1. CsYO2 (P63mc): DFT-r2SCAN volume 18.6 Å³ per atom
2. AgGaNi3Pt2Te2 (I4mm, #107): DFT-r2SCAN volume 17.7 Å³ per atom